Computed values

We ran HSE06 on ordered Ba0.75Ca0.25O (Amm2, orthorhombic) and found that its calculated minimum direct band gap is 3.75 eV.

We ran r2SCAN on dolomite-type SrSn(BO3)2 and found that its shear modulus is 53 GPa and its Young's modulus is 138 GPa.

When ScNiSi3 (Cmmm, orthorhombic) is calculated with r2SCAN, the total magnetic moment per atom is 0.00 μB per atom.

We ran r2SCAN on the CrNiP(112) surface (Pnma, orthorhombic) and found that its workfunction is 4.61 eV.

We ran r2SCAN on the NbMoC(110) surface (Fdd2, orthorhombic) and found that its surface energy γ is 2.85 J/m².

We ran r2SCAN on Cr2TiO5 (Cmcm, orthorhombic) and found that its cell volume per atom is 11.0 Å³/atom.

We ran r2SCAN+rVV10 on MgCdSeS (P3m1, trigonal) and found that its first-step gravimetric O2 capacity is 6.5 %.

We ran r2SCAN on Ag2CuSbS4 (I-42m, tetragonal) and found that its ρ_calc is 4.91 g/cc, its energy relative to the most stable decomposition products is 33 meV per atom and its atomization energy per atom is 3.20 eV per atom.

When K4Mg3H10 (I4/mmm, tetragonal) is calculated with r2SCAN+rVV10, the ΔE for H2 release is 1.22 eV per molecule.

When Ba3CaN2F2 (Cm, monoclinic) is calculated with r2SCAN, the total magnetic moment per atom is 0.00 μB per atom.

When RhAs2 (P21/c, monoclinic) is calculated with r2SCAN, the cell volume per atom is 17.5 Å³/atom.

We ran r2SCAN+U on NaCr3O8 (C2/m, monoclinic) and found that its cell volume per atom is 13.1 Å³/atom.

When stannite Cu2ZnGeTe4 is calculated with r2SCAN+rVV10, the ΔHf is -0.20 eV per atom.

We ran r2SCAN on Fe2TiGa (Fm-3m, cubic) and found that its ρ_calc is 7.19 g/cc, its energy relative to the most stable decomposition products is 103 meV per atom, its atomization energy per atom is 4.40 eV per atom and its D(EF) is 1.41 per eV per atom.

We ran r2SCAN on the Li3PaSe4(010) surface (P2/c, monoclinic) and found that its surface energy γ is 0.34 J/m².

We ran derived from diffusion Monte Carlo on cohesion (with LDA's fixed nodes) and from the RPA on formation and cohesion (on r2SCAN's orbitals) on LiHC2O2 (P21/c, monoclinic) and found that its amount by which the random phase approximation underestimates the cohesive energy is 0.34 eV per atom.